Computed values

We ran HSE06 hybrid DFT on rutile MoO2 (space group P42/mnm) (+1.2% shear strain between [110] and [001]) and found that its net magnetic moment is 0.67 μB per atom.